Computed values

monoclinic zinc tungstate, Ti at the W position, 1 out of 4 by HSE06 (remark: doubtful) → computed largest eigenvalue gap in the neighborhood of the Fermi level 2.255 eV
Zn3Cd2Te5 [Cm, #8], neutral missing Te atom (site 5 of 5), 30-atom supercell by N12-SX → computed largest eigenvalue gap in the neighborhood of the Fermi level 1.886 eV, computed HOMO-LUMO energy gap ΔE_HL 1.886 eV; vs experimental value: Cd0.4Zn0.6Te (alloy, zinc blende, F-43m): optical gap 1.7 eV (film, direct; thermally evaporated, annealed at 400 C in Ar, UV-VIS-NIR spectroscopy)
MoCs2OCl5 [I4mm, #107] by r²SCAN+D3(BJ)-ATM → computed largest eigenvalue gap in the neighborhood of the Fermi level 1.494 eV, computed HOMO-LUMO energy gap ΔE_HL 1.494 eV
TiCl3 [C2/c], neutral Cl vacancy (site 1 of 3), 32-atom cell by HSE06+D3(BJ) → computed largest eigenvalue gap in the neighborhood of the Fermi level 0.941 eV, computed HOMO-LUMO energy gap ΔE_HL 0.941 eV, total spin magnetic moment of the cell 9 Bohr magnetons, maximum site-projected spin moment 1.211 Bohr magnetons
cubic Ca2Sn [Fm-3m] by r²SCAN0 → computed largest eigenvalue gap in the neighborhood of the Fermi level 1.828 eV, computed HOMO-LUMO energy gap ΔE_HL 1.828 eV; vs experimental value: Ca2Sn (Pnma): band gap 0.9 eV (298 K)
HgCdSeTe [R3m], neutral Te-on-Hg antisite, 28-atom cell by WC → computed largest eigenvalue gap in the neighborhood of the Fermi level 0.202 eV, computed HOMO-LUMO energy gap ΔE_HL 0.193 eV
HgCd5Te6 [R3, #146], neutral missing Cd atom (site 2 of 3), 24-atom supercell by DD-r²SCANH (remark: doubtful) → computed largest eigenvalue gap in the neighborhood of the Fermi level 1.036 eV, total spin magnetic moment of the cell 0.249 Bohr magnetons, maximum site-projected spin moment 0.050 Bohr magnetons
Al3B3P4As2 [P3m1, #156] by r2SCAN → computed largest eigenvalue gap in the neighborhood of the Fermi level 0.642 eV, computed HOMO-LUMO energy gap ΔE_HL 0.642 eV